First-principles data

gaseous SrBr2, name: strontium dibromide / binary-encounter-Bethe (BEB) theory on Hartree-Fock orbitals with an ωB97M-V threshold (remark: not checked against measurements) / maximum total electron-impact ionization cross section 12.9 Å² / electron energy E_max at peak ionization cross section 52 eV